Calculated properties

Q: What does r2SCAN meta-GGA give for lanthanum fluoride molybdate (space group C2/m)?
A: The electron density-of-states effective mass is 1.6 m0, the electron effective density of states (Nc) at 300 K is 5.1e+19 cm^-3, the energy separation to the next conduction band is 0.25 eV, the hole effective mass m$_{p}$* is 22 m0, the hole density-of-states effective mass is 15 m0 and the effective density of states in the valence band at 300 K is 1.5e+21 cm^-3.